{"compound": "Mo at the (20-21)[1-210] symmetric tilt grain boundary in hcp Ru", "system": "one solute atom per 0.72 nm²", "method": "DFT (r2SCAN)", "remark": "this method missed its lab check", "energy change on moving the solute from a substitutional site in bulk Ru to the most stable segregation site [eV]": -0.21}